First-principles data

When SrB2O4 [Pbca] is calculated with G0W0 with spin-orbit coupling, the calculated band gap is 8.25 eV.

When CoScTe [F-43m] is calculated with hybrid DFT (HSE06), the calculated band gap is 1.29 eV.